First-principles data

According to TM, Al3GaGe2O10 (Cm) (remark: doubtful: it includes the strain energy of another functional's geometry) has a mixing enthalpy with respect to Cmcm Ga2GeO5 and Cmcm Al2GeO5 of 5.879 meV atom⁻¹.